First-principles data

According to PBE+D3(BJ), Ta2Mo2S5Se3 in Pm (remark: doubtful) has a N(E) within ~0.4 eV of EF of 0.461 states/eV per atom.
According to PBE, ZrTa5C6 in P-3m1 (-2% biaxial strain in the (0001) plane) has a N(E) within ~0.4 eV of EF of 0.299 states/eV per atom, a strain-induced change in total energy of 17.96 meV/atom and a direction-averaged in-plane stress σip (positive for tension) of -12.79 GPa.
At the LDA level, S3TeZr2 in Pmn2_1 ((010) biaxial strain, ε∥ = -3%, ε⊥ = 0) shows a N(E) within ~0.4 eV of EF of 0.438 states/eV per atom, a strain-induced change in total energy of 23.08 meV/atom and a direction-averaged in-plane stress σip (positive for tension) of -5.508 GPa.
At the AM05 level, cubic perovskite CoO3Sr (spin-paired calculation) (remark: doubtful) shows a N(E) within ~0.4 eV of EF of 1.315 states/eV per atom.
According to PBEsol, Ir3O8Rh in Cmmm (under biaxial strain of +2% in the (001) plane) has a N(E) within ~0.4 eV of EF of 0.489 states/eV per atom.
At the r2SCAN+rVV10 level, CdO3PbZn in P4mm (keeping the ZnCdSnO3 lattice) shows a N(E) within ~0.4 eV of EF of 0.055 states/eV per atom.
According to PBE, CrFeNi2P2 in P-62m (-1.5% biaxial strain in the (0001) plane) has a N(E) within ~0.4 eV of EF of 0.796 states/eV per atom, an electron spin polarization in an energy window around EF of -28.89 %, a highest spin magnetic moment among all atomic sites of 1.627 μ_B, a strain-induced change in total energy of 3.850 meV/atom and a direction-averaged in-plane stress σip (positive for tension) of -2.732 GPa.
According to PBE+D3(BJ), Nb2S3Se in P-3m1 (ordering with P-3m1 symmetry, 20% of pairs unlike) (remark: doubtful) has a N(E) within ~0.4 eV of EF of 0.686 states/eV per atom.
According to PBEsol, HfTi3Si4 in P21/m (-2.25% uniaxial strain along [100]) has a N(E) within ~0.4 eV of EF of 0.387 states/eV per atom.
At the PBE level, LiV2O4 in P21/m (-1.5% uniaxial strain along [001]) shows a N(E) within ~0.4 eV of EF of 0.512 states/eV per atom, an electron spin polarization in an energy window around EF of 91.50 % and a highest spin magnetic moment among all atomic sites of 1.121 μ_B.
At the r2SCAN level, Fe7Ge4 in P-6m2 (under biaxial strain of +1% in the (11-20) plane) shows a N(E) within ~0.4 eV of EF of 0.581 states/eV per atom, an electron spin polarization in an energy window around EF of -42.38 % and a highest spin magnetic moment among all atomic sites of 2.814 μ_B.
At the MS2 level, δ-MoN in P6_3mc (uniaxial [0001] strain of -1.5%) shows a N(E) within ~0.4 eV of EF of 0.369 states/eV per atom.